{"formula": "the reactant complex of the gas-phase ligand exchange WBr5 + SiH(CH3)3 → WHBr4 + SiBr(CH3)3", "case": "doublet", "xc": "PBE0-D3(BJ)//ωB97X-D3(BJ)", "remark": "not checked against measurements; strong spin-orbit coupling is left out", "298 K enthalpy referenced to the isolated reactants [kJ/mol]": -55.0}
{"formula": "an intermediate of the gas-phase ligand exchange YCl3 + SiH2Cl2 → YHCl2 + SiHCl3", "case": "singlet, with both the old and the new bonds", "xc": "ωB97M-V//ωB97X-D3(BJ)", "remark": "not checked against measurements", "298 K enthalpy referenced to the isolated reactants [kJ/mol]": 38.6}